Computed values

CaBiO2Cl (P2_1/m, No. 11), (100) face
functional: band alignment in G0W0 (on r2SCAN's bands)
ionization energy (G0W0): 7.76 eV
E_vac − E_CBM (G0W0, most stable face): 2.43 eV

CdZn3Se4 (P-43m, No. 215), (110) face
functional: band alignment in G0W0 (on r2SCAN's bands)
ionization energy (G0W0): 6.85 eV
E_vac − E_CBM (G0W0, most stable face): 4.43 eV